C2 Na2 O6 Pb1 (R-3, no. 148) / r2SCAN / average Na Bader charge: 0.89 e / average Pb Bader charge: 1.52 e / average C Bader charge: 2.34 e / average O Bader charge: -1.33 e
Li3 P11 (Cm, no. 8) / r2SCAN / average Li Bader charge: 0.88 e / average P Bader charge: -0.24 e
Ca6Si2ON (Fm-3m) / r2SCAN / average Ca Bader charge: 1.37 e / average Si Bader charge: -2.31 e / average O Bader charge: -1.56 e / average N Bader charge: -2.02 e
Cu3 Sb4 Y3 (I-43d, no. 220) / r2SCAN / average Y Bader charge: 1.72 e / average Cu Bader charge: -0.51 e / average Sb Bader charge: -0.91 e